Computed values

formula	system	method	effective coordination number around Ce	mean bond length of cerium atoms [Å]	effective coordination number around Hf	mean bond length of hafnium atoms [Å]	effective coordination number around Zr	mean bond length of zirconium atoms [Å]
polar orthorhombic (Pca21) Hf0.5Zr0.5O2 with Ce on 12.5% of the cation sites	clamped to the polar phase's (001) plane at -2% biaxial strain, in its own lowest orientation, one quasi-random Hf14Zr14Ce4O64 cell	r2SCAN+rVV10	6.7	2.266	6.7	2.134	6.7	2.145